WC run on SrAu3Ga2 [P6/mmm] (remark: doubtful) finished: DOS within ~0.4 eV of EF = 0.431 states/eV per atom
r2SCAN+SOC run on Zr3Pd2Zn [P4mm], In substituting for Pd (13-fold site), 1 in 8 finished: DOS within ~0.4 eV of EF = 0.687 states/eV per atom
HSE12s run on PdAu2In [I-4m2], point defect Pd_In^0, periodic cell with 32 atoms finished: DOS within ~0.4 eV of EF = 0.280 states/eV per atom
HSE12s run on Sc5CSe4 [I4/m], point defect C_i^0, periodic cell with 30 atoms finished: DOS within ~0.4 eV of EF = 0.340 states/eV per atom
r2SCAN run on Gd4PdGa12 [Im-3m], point defect Si_Ga (9-fold site), 1 out of 24 finished: DOS within ~0.4 eV of EF = 0.277 states/eV per atom, maximum site-projected spin moment = 6.806 μ_B
LDA run on GeSi12C3 [Cm] finished: DOS within ~0.4 eV of EF = 0.149 states/eV per atom
HSE06 run on TaCoAl2 [P4/mmm], neutral Al vacancy, 32-atom cell finished: DOS within ~0.4 eV of EF = 0.274 states/eV per atom
LDA run on FeAl2 [Fd-3m], neutral Al vacancy (12-fold site), 24-atom cell finished: DOS within ~0.4 eV of EF = 0.717 states/eV per atom
r2SCAN run on D022 TaPd3 [I4/mmm], Sn substituting for Ta, 11.1% Sn finished: DOS within ~0.4 eV of EF = 0.369 states/eV per atom
HSE06 run on VPt12Au3 [P4/mmm], point defect O_i^0, periodic cell with 32 atoms finished: DOS within ~0.4 eV of EF = 0.693 states/eV per atom
r2SCAN run on WAlN2 [P3m1], point defect V_Al^0 (site 1 of 2), periodic cell with 32 atoms finished: DOS within ~0.4 eV of EF = 0.269 states/eV per atom
WC run on TiNbAu [P4/nmm] finished: DOS within ~0.4 eV of EF = 0.900 states/eV per atom